DFT results

compound & symmetry & case & functional & result \\
\hline
NaB$_{12}$N$_{12}$(N$_3$) & Amm2, no. 38 & - & r²SCAN+rVV10 & calculated minimum direct band gap 4.07 eV \\
CuAu2TaTe4 & P-42m & - & r²SCAN+rVV10 & calculated minimum direct band gap 1.40 eV \\
HfGeSe$_3$ & Pnma, no. 62 & - & hybrid DFT (HSE06) & calculated minimum direct band gap 1.33 eV \\
Rb$_7$NbBi$_2$Sb$_2$ & Imma, no. 74 & - & hybrid DFT (HSE06) & calculated minimum direct band gap 0.94 eV \\
Mn$_4$Sb$_2$S$_7$ & P$\bar{1}$, no. 2 & - & hybrid DFT (HSE06) & calculated minimum direct band gap 1.46 eV \\
Be$_3$Al$_9$C$_3$N$_7$ & R3m, no. 160 & - & r²SCAN+rVV10 & calculated minimum direct band gap 2.18 eV \\
CaCuTiNbO$_6$ & R3, no. 146 & - & hybrid DFT (HSE06) & calculated minimum direct band gap 2.47 eV; calculated band gap in the presence of spin-orbit coupling 2.34 eV; calculated density 4.99 g/cm³; energy relative to competing phases 116 meV atom⁻¹ \\
Cu$_2$BeGeSe$_4$ & I$\bar{4}$, no. 82 & - & hybrid DFT (HSE06) & calculated minimum direct band gap 1.44 eV; calculated band gap in the presence of spin-orbit coupling 1.30 eV \\
SrNiH$_3$ & Cmcm, no. 63 & - & DFT (r2SCAN) & calculated minimum direct band gap 0.49 eV \\
Nb$_3$Sb$_2$Te$_5$ & I$\bar{4}$3m, no. 217 & spin-restricted & r²SCAN+rVV10 & calculated minimum direct band gap 1.23 eV \\
KBiTe$_2$ & R$\bar{3}$m, no. 166 & - & hybrid DFT (HSE06) & calculated minimum direct band gap 1.89 eV \\
CaHf$_6$TiCo$_6$PtSb$_7$As & R3m, no. 160 & - & hybrid DFT (HSE06) & calculated minimum direct band gap 1.37 eV \\
BaCdTe2 & I-42d & - & DFT (r2SCAN) & calculated minimum direct band gap 1.54 eV \\
Na$_2$VMoO$_6$ & P1, no. 1 & - & r²SCAN+U & calculated minimum direct band gap 0.97 eV \\
ordered PtSnTe$_{0.5}$S$_{0.5}$ & P2$_1$, no. 4 & - & hybrid DFT (HSE06) & calculated minimum direct band gap 0.65 eV \\
BaSnIr$_2$O$_6$ & P6$_3$/m, no. 176 & - & hybrid DFT (HSE06) & calculated minimum direct band gap 3.07 eV; calculated density 7.73 g/cm³; energy relative to competing phases 19 meV atom⁻¹ \\